DFT results

A C_O-Sc_Hf pair in o-HfO₂ (Pca2₁, #29) (lowest formation energy configuration for each q) was studied in HSE06 (remark: not checked against measurements), where its ΔE_form at ε_vol = -1.5% (hydrostatic), q = -1, E_F at VBM equals 139 meV, its ΔE_form at ε_vol = +1.5% (hydrostatic), q = -1, E_F at VBM equals -145 meV, its change in defect formation energy at -2% biaxial strain in the (001) plane for charge state -1, with the Fermi level at the VBM equals 63 meV, its change in defect formation energy at +2% biaxial strain in the (001) plane for charge state -1, with the Fermi level at the VBM equals -182 meV, its ΔE^f (q = -1, E_F = E_v, σ ∥ [100], ε = -1%) equals -85 meV and its ΔE^f (q = -1, E_F = E_v, σ ∥ [100], ε = +1%) equals 69 meV.